DFT results

DFT-r2SCAN gives interstitial H at the core of the basal 90° Shockley partial dislocation with Si core atoms in carborundum (SiC) (P6₃mc, hexagonal) (4H polytype, Burgers vector 1/3⟨1-100⟩, line along ⟨11-20⟩, glide plane (0001), core structure: glide set, with the double-period reconstruction, one defect per 12.3 Å of line) a distance from H to its nearest atom (at the core, charge +1) of 1.49 Å, a Löwdin charge of H (at the core, charge +1) of -0.13 e, a distance of its best site from the core's centre (charge +1) of 1.3 Å and an excess Voronoi volume of its best site in the clean core (charge +1) of 3.5 %.

DFT-r2SCAN predicts that interstitial hydrogen at an a-type threading edge dislocation (TED) in gallium mononitride (GaN) (P6₃mc, hexagonal) (Burgers vector 1/3⟨11-20⟩, line along [0001], glide plane (1-100), core structure: 5/7 ring, one defect per 10.4 Å of line) has a distance from H to its nearest atom (in the bulk, charge +1) of 1.01 Å and a Löwdin charge of H (in the bulk, charge +1) of 0.24 e.

DFT-r2SCAN gives H interstitial at the P-core 90° Shockley partial dislocation in indium monophosphide (InP) (F-43m, cubic) (Burgers vector 1/6⟨112⟩, line along ⟨110⟩, glide plane (111), core structure: glide set, with the double-period reconstruction, one defect per 16.7 Å of line) a distance from H to its nearest atom (at the core, charge -1) of 1.42 Å, a Löwdin charge of H (at the core, charge -1) of 0.01 e, a distance of its best site from the core's centre (charge -1) of 1.5 Å and an excess Voronoi volume of its best site in the clean core (charge -1) of 0.5 %.

DFT-r2SCAN predicts that H_i at the core of the undissociated screw dislocation in germanium (Ge) (Fd-3m, cubic) (Burgers vector 1/2⟨110⟩, line along ⟨110⟩, core structure: glide set, reconstructed with a double period, one defect per 16.1 Å of line) has a distance from H to its nearest atom (in the bulk, charge +1) of 1.66 Å and a Löwdin charge of H (in the bulk, charge +1) of -0.07 e.

DFT-PBEsol gives H_i at the 1/2⟨110⟩ 60° dislocation in copper (Cu) (Fm-3m, cubic) (Burgers vector 1/2⟨110⟩, line along ⟨110⟩, glide plane (111), one defect per 7.6 Å of line) a distance from H to its nearest atom (in the bulk) of 1.82 Å and a Löwdin charge of H (in the bulk) of -0.35 e.

DFT-PBEsol gives H_i at the ⟨100⟩ edge dislocation in wolfram (W) (Im-3m, cubic) (Burgers vector ⟨100⟩, line along ⟨011⟩, glide plane (011), one defect per 8.9 Å of line) a distance from H to its nearest atom (in the bulk) of 1.83 Å and a Löwdin charge of H (in the bulk) of -0.12 e.